| crystal | space group | case | functional | remark | result |
|---|---|---|---|---|---|
| TaPd6Zn | P4/mmm | - | HSE12 | - | density of states within about 0.4 eV of the Fermi energy 0.210 states/eV per atom |
| BaUSi2O8 | No. 63 | substitutional indium on the silicon site (InSi), 1 in 4 | TM | - | M_tot per cell 1 μ_B; highest spin magnetic moment among all atomic sites 0.284 μ_B |
| Sc4RhInGa2 | R-3m | (11-20) surface, 11.8 Å film | DFT (r2SCAN) | - | average nearest-neighbor distance 2.765 Å; z_max − z_min of the slab's atomic positions 10.52 Å; shortest interatomic distance d_min 2.578 Å |
| Ag4Zn3 | No. 139 | (100) face, 4.6 Å film | HISS | doubtful | density of states within about 0.2 eV of the Fermi energy 0.352 states/eV per atom |
| Sr2SnO4 | Cmce | (110) surface, 5.2 Å film | HISS | - | ionization potential 5.89 eV |
| TiSnS3Se | Imm2 | (110) surface, 10.1 Å film | optB88-vdW | doubtful: it includes the strain energy of another functional's geometry | surface energy σ 0.38 J/m^2 |
| Ag7Al3 | No. 2 | - | DFT (PBEsol) | - | B_0 118 GPa |
| YRhPt | No. 12 | - | MS-B86bl | - | density of states within about 0.4 eV of the Fermi energy 0.738 states/eV per atom |